First-principles data

Sn₃Se₂S₄ [No. 2], nanosheet, 1 layer | HSE06@PBE | E_vac − E_VBM 6.99 eV
tungsten difluoride dioxide (WO₂F₂) [No. 26], nanosheet, 1 layer | rev-vdW-DF2 | E_vac − E_VBM 9.03 eV
(010) Ga₃AlAs₄ surface [No. 8], 7.9 Å film | DFT (PBE) | E_vac − E_VBM 5.21 eV
In₂Sb₄Se₆Te₃, nanosheet | PBE+D3(BJ) | E_vac − E_VBM 5.38 eV